Computed values

CaO in the rock-salt structure with Mg occupying 4 of the 16 Ca sites in the cell, SG Cm, 1 SQS, stress = 0, pseudocubic a ≤ b ≤ c | DFT-PBEsol (remark: not checked against measurements; includes local shifts around the defects) | average Ca polar off-centering along a 0.000 angstrom | avg. Ca polar shift ∥ b 0.000 angstrom | mean Ca polar displacement ⟨uc⟩ 0.010 angstrom | ionic polarization P_ion (nominal charges) 2.2 μC/cm2